Calculated properties

At the r2SCAN+D3(BJ)-ATM level, the (11-20) surface plane of ilmenite-type zinc metasilicate (R-3, No. 148) (d_slab = 4.8 Å) shows a conduction band minimum below the vacuum level of 3.7 eV.